Within r2SCAN, CuIn3Ga3Ge2 (P-62m) is found to have a maximum ρλ over the transport axes of 10.8 ×10⁻¹⁶ Ω m².

BiSn4Te5 (I4/m) was studied in r2SCAN+rVV10, where its tin 5p occupation number per atom equals 2.0, its tellurium 5s occupation number per atom equals 1.8, its tellurium 5s band centre (filled states only, Fermi level at zero) equals -12.04 eV, its tellurium 5p occupation number per atom equals 4.3 and its tellurium 5p band centre (filled states only, Fermi level at zero) equals -3.61 eV.

Within r2SCAN + spin-orbit coupling, C15 LuFe2 is found to have a mL(Lu) with spins along the a direction of -0.023 Bohr magnetons and a mL(Fe) with spins along the a direction of 0.031 Bohr magnetons.

Within r2SCAN, Y3Ir2Si2 (Cmcm) is found to have an average Y Bader charge of 1.64 e, an average Ir Bader charge of -2.26 e and an average Si Bader charge of -0.20 e.